{"compound": "gas-phase ligand exchange between PtF₆ and TiCl₄ to form PtClF₅ and TiCl₃F", "method": "transition-state theory with Eckart tunneling on PW6B95-D3(BJ)//ωB97X-D3(BJ)", "remark": "not checked against measurements; in ωB97M-V at 300 °C it's limited by collisions, so only an upper bound; overstated, as the saddle lies below the reactants; the pair may be trapped as a complex; strong spin-orbit coupling is left out", "log10 of the rate constant in cm³ molecule⁻¹ s⁻¹ (100 °C, high-pressure limit)": -9.7, "log10 of the rate constant in cm³ molecule⁻¹ s⁻¹ (200 °C, high-pressure limit)": -9.6, "log10 of the rate constant in cm³ molecule⁻¹ s⁻¹ (300 °C, high-pressure limit)": -9.6, "log10 of the rate constant in cm³ molecule⁻¹ s⁻¹ (400 °C, high-pressure limit)": -9.8}
{"compound": "the gas-phase protolysis Ru(Me-amd)2(CO)2 + CH3CH(CH3)OH → Ru(CH3CH(CH3)O)(Me-amd)(CO)2 + HMe-amd", "system": "HMe-amd: N,N'-dimethylacetamidine, Me-amd: N,N'-dimethylacetamidinate", "method": "transition-state theory with Eckart tunneling on ωB97M-V//ωB97X-D3(BJ)", "remark": "this method missed its lab check on rates", "log10 of the rate constant in cm³ molecule⁻¹ s⁻¹ (100 °C, high-pressure limit)": -24.7, "log10 of the rate constant in cm³ molecule⁻¹ s⁻¹ (200 °C, high-pressure limit)": -21.2, "log10 of the rate constant in cm³ molecule⁻¹ s⁻¹ (300 °C, high-pressure limit)": -19.6, "log10 of the rate constant in cm³ molecule⁻¹ s⁻¹ (400 °C, high-pressure limit)": -19.0}
{"compound": "gas-phase ligand exchange between SiHCl(CH₃)₂ and SiH₄ to form SiH₂ClCH₃ and SiH₃CH₃", "method": "transition-state theory with Eckart tunneling on r2SCAN-D4//ωB97X-D3(BJ)", "remark": "not checked against measurements", "log10 of the rate constant in cm³ molecule⁻¹ s⁻¹ (100 °C, high-pressure limit)": -51.2, "log10 of the rate constant in cm³ molecule⁻¹ s⁻¹ (200 °C, high-pressure limit)": -43.4, "log10 of the rate constant in cm³ molecule⁻¹ s⁻¹ (300 °C, high-pressure limit)": -38.2, "log10 of the rate constant in cm³ molecule⁻¹ s⁻¹ (400 °C, high-pressure limit)": -34.6}
{"compound": "SnCl₂ + HBr → SnBrCl + HCl (gas-phase protonolysis)", "method": "transition-state theory with Eckart tunneling on PW6B95-D3(BJ)//ωB97X-D3(BJ)", "remark": "the same calculation in ωB97M-V missed its lab check on rates; overstated, as the saddle lies below the reactants", "log10 of the rate constant in cm³ molecule⁻¹ s⁻¹ (100 °C, high-pressure limit)": -11.1, "log10 of the rate constant in cm³ molecule⁻¹ s⁻¹ (200 °C, high-pressure limit)": -11.5, "log10 of the rate constant in cm³ molecule⁻¹ s⁻¹ (300 °C, high-pressure limit)": -11.7, "log10 of the rate constant in cm³ molecule⁻¹ s⁻¹ (400 °C, high-pressure limit)": -11.9}
{"compound": "formation of Ir(N(CH₃)₂)(CO)₃ and SiH₃Cl from IrCl(CO)₃ and SiH₃N(CH₃)₂ by gas-phase ligand exchange", "method": "transition-state theory with Eckart tunneling on PBE0-D3(BJ)//ωB97X-D3(BJ)", "remark": "not checked against measurements", "log10 of the rate constant in cm³ molecule⁻¹ s⁻¹ (100 °C, high-pressure limit)": -21.5, "log10 of the rate constant in cm³ molecule⁻¹ s⁻¹ (200 °C, high-pressure limit)": -20.4, "log10 of the rate constant in cm³ molecule⁻¹ s⁻¹ (300 °C, high-pressure limit)": -19.6, "log10 of the rate constant in cm³ molecule⁻¹ s⁻¹ (400 °C, high-pressure limit)": -19.0}
{"compound": "the gas-phase ligand exchange MoOCl3 + SiH2Cl2 → MoH(O)Cl2 + SiHCl3", "method": "transition-state theory with Eckart tunneling on CCSD(T)//ωB97X-D3(BJ)", "remark": "not checked against measurements; its basis overbinds saddles with such heavy atoms, so the barrier is probably too low", "log10 of the rate constant in cm³ molecule⁻¹ s⁻¹ (100 °C, high-pressure limit)": -22.8, "log10 of the rate constant in cm³ molecule⁻¹ s⁻¹ (200 °C, high-pressure limit)": -21.3, "log10 of the rate constant in cm³ molecule⁻¹ s⁻¹ (300 °C, high-pressure limit)": -20.3, "log10 of the rate constant in cm³ molecule⁻¹ s⁻¹ (400 °C, high-pressure limit)": -19.6}
{"compound": "gas-phase protolysis MoHCp2(OH) + H2O → MoCp2(OH)2 + H2", "method": "transition-state theory with Eckart tunneling on r2SCAN-D4//ωB97X-D3(BJ)", "remark": "the same calculation in ωB97M-V missed its lab check on rates", "log10 of the rate constant in cm³ molecule⁻¹ s⁻¹ (100 °C, high-pressure limit)": -36.1, "log10 of the rate constant in cm³ molecule⁻¹ s⁻¹ (200 °C, high-pressure limit)": -31.3, "log10 of the rate constant in cm³ molecule⁻¹ s⁻¹ (300 °C, high-pressure limit)": -28.1, "log10 of the rate constant in cm³ molecule⁻¹ s⁻¹ (400 °C, high-pressure limit)": -25.8}
{"compound": "the gas-phase protolysis Rh(EtCp)(cod) + HCOOH → Rh(HCOO)(cod) + EtCpH", "system": "EtCpH: 1-ethylcyclopentadiene, cod: 1,5-cyclooctadiene", "method": "transition-state theory with Eckart tunneling on PW6B95-D3(BJ)//ωB97X-D3(BJ)", "remark": "the same calculation in ωB97M-V missed its lab check on rates; part of the path wasn't followed, so the barrier may be higher", "log10 of the rate constant in cm³ molecule⁻¹ s⁻¹ (100 °C, high-pressure limit)": -29.4, "log10 of the rate constant in cm³ molecule⁻¹ s⁻¹ (200 °C, high-pressure limit)": -26.5, "log10 of the rate constant in cm³ molecule⁻¹ s⁻¹ (300 °C, high-pressure limit)": -24.5, "log10 of the rate constant in cm³ molecule⁻¹ s⁻¹ (400 °C, high-pressure limit)": -23.1}
{"compound": "the gas-phase ligand exchange TaH2(CH3O)3 + AlH3 → TaH3(CH3O)2 + AlH2(CH3O)", "method": "transition-state theory with Eckart tunneling on ωB97M-V//ωB97X-D3(BJ)", "remark": "not checked against measurements; in ωB97M-V at 300 °C it's limited by collisions, so only an upper bound; overstated, as the saddle lies below the reactants; the pair may be trapped as a complex", "log10 of the rate constant in cm³ molecule⁻¹ s⁻¹ (100 °C, high-pressure limit)": -9.4, "log10 of the rate constant in cm³ molecule⁻¹ s⁻¹ (200 °C, high-pressure limit)": -9.3, "log10 of the rate constant in cm³ molecule⁻¹ s⁻¹ (300 °C, high-pressure limit)": -9.3, "log10 of the rate constant in cm³ molecule⁻¹ s⁻¹ (400 °C, high-pressure limit)": -9.3}
{"compound": "gas-phase ligand exchange between MoOF₄ and BCl₃ to form MoOClF₃ and BCl₂F", "method": "transition-state theory with Eckart tunneling on CCSD(T)//ωB97X-D3(BJ)", "remark": "not checked against measurements; its basis overbinds saddles with such heavy atoms, so the barrier is probably too low", "log10 of the rate constant in cm³ molecule⁻¹ s⁻¹ (100 °C, high-pressure limit)": -15.7, "log10 of the rate constant in cm³ molecule⁻¹ s⁻¹ (200 °C, high-pressure limit)": -15.5, "log10 of the rate constant in cm³ molecule⁻¹ s⁻¹ (300 °C, high-pressure limit)": -15.3, "log10 of the rate constant in cm³ molecule⁻¹ s⁻¹ (400 °C, high-pressure limit)": -15.2}
{"compound": "gas-phase ligand exchange between HfF₄ and BBr₃ to form HfBrF₃ and BBr₂F", "method": "transition-state theory with Eckart tunneling on CCSD(T)//ωB97X-D3(BJ)", "remark": "not checked against measurements; part of the path wasn't followed, so the barrier may be higher; overstated, as the saddle lies below the reactants; its basis overbinds saddles with such heavy atoms, so the barrier is probably too low", "log10 of the rate constant in cm³ molecule⁻¹ s⁻¹ (100 °C, high-pressure limit)": -12.8, "log10 of the rate constant in cm³ molecule⁻¹ s⁻¹ (200 °C, high-pressure limit)": -13.1, "log10 of the rate constant in cm³ molecule⁻¹ s⁻¹ (300 °C, high-pressure limit)": -13.3, "log10 of the rate constant in cm³ molecule⁻¹ s⁻¹ (400 °C, high-pressure limit)": -13.4}
{"compound": "the gas-phase addition W((CH3)3CN)2(N(CH3)2)2 + HCl → W((CH3)3CNH)((CH3)3CN)(N(CH3)2)2Cl", "method": "transition-state theory with Eckart tunneling on r2SCAN-D4//ωB97X-D3(BJ)", "remark": "not checked against measurements; overstated, as the saddle lies below the reactants; may be far slower at low pressure", "log10 of the rate constant in cm³ molecule⁻¹ s⁻¹ (100 °C, high-pressure limit)": -9.4, "log10 of the rate constant in cm³ molecule⁻¹ s⁻¹ (200 °C, high-pressure limit)": -9.5, "log10 of the rate constant in cm³ molecule⁻¹ s⁻¹ (300 °C, high-pressure limit)": -9.8, "log10 of the rate constant in cm³ molecule⁻¹ s⁻¹ (400 °C, high-pressure limit)": -10.2}
{"compound": "silyl-transfer reaction InCl₃ + Si₂Cl₆ → In(SiCl₃)Cl₂ + SiCl₄ in the gas phase", "method": "transition-state theory with Eckart tunneling on PBE0-D3(BJ)//ωB97X-D3(BJ)", "remark": "not checked against measurements", "log10 of the rate constant in cm³ molecule⁻¹ s⁻¹ (100 °C, high-pressure limit)": -33.9, "log10 of the rate constant in cm³ molecule⁻¹ s⁻¹ (200 °C, high-pressure limit)": -30.0, "log10 of the rate constant in cm³ molecule⁻¹ s⁻¹ (300 °C, high-pressure limit)": -27.4, "log10 of the rate constant in cm³ molecule⁻¹ s⁻¹ (400 °C, high-pressure limit)": -25.6}
{"compound": "the gas-phase oxidative addition TaHCp2 + HF → TaH2Cp2F", "method": "transition-state theory with Eckart tunneling on ωB97M-V//ωB97X-D3(BJ)", "remark": "this method missed its lab check on rates; needs a change of spin, so may be far slower; overstated, as the saddle lies below the reactants; may be far slower at low pressure; a path in another spin may be far faster; strong spin-orbit coupling is left out", "log10 of the rate constant in cm³ molecule⁻¹ s⁻¹ (100 °C, singlet path, high-pressure limit)": -12.4, "log10 of the rate constant in cm³ molecule⁻¹ s⁻¹ (200 °C, singlet path, high-pressure limit)": -12.7, "log10 of the rate constant in cm³ molecule⁻¹ s⁻¹ (300 °C, singlet path, high-pressure limit)": -12.8, "log10 of the rate constant in cm³ molecule⁻¹ s⁻¹ (400 °C, singlet path, high-pressure limit)": -12.9}
{"compound": "gas-phase protolysis Pt(CH3)CpI2 + HI → PtCpI3 + CH4", "method": "transition-state theory with Eckart tunneling on PW6B95-D3(BJ)//ωB97X-D3(BJ)", "remark": "the same calculation in ωB97M-V missed its lab check on rates", "log10 of the rate constant in cm³ molecule⁻¹ s⁻¹ (100 °C, high-pressure limit)": -32.2, "log10 of the rate constant in cm³ molecule⁻¹ s⁻¹ (200 °C, high-pressure limit)": -28.3, "log10 of the rate constant in cm³ molecule⁻¹ s⁻¹ (300 °C, high-pressure limit)": -25.7, "log10 of the rate constant in cm³ molecule⁻¹ s⁻¹ (400 °C, high-pressure limit)": -23.9}
{"compound": "gas-phase oxidative addition of CH₄ at Rh(C₂H₄)(acac) to form RhH(C₂H₄)(acac)(CH₃)", "system": "acac: acetylacetonate", "method": "transition-state theory with Eckart tunneling on ωB97M-V//ωB97X-D3(BJ)", "remark": "this method missed its lab check on rates; overstated, as the saddle lies below the reactants; may be far slower at low pressure", "log10 of the rate constant in cm³ molecule⁻¹ s⁻¹ (100 °C, high-pressure limit)": -13.2, "log10 of the rate constant in cm³ molecule⁻¹ s⁻¹ (200 °C, high-pressure limit)": -13.2, "log10 of the rate constant in cm³ molecule⁻¹ s⁻¹ (300 °C, high-pressure limit)": -13.1, "log10 of the rate constant in cm³ molecule⁻¹ s⁻¹ (400 °C, high-pressure limit)": -13.1}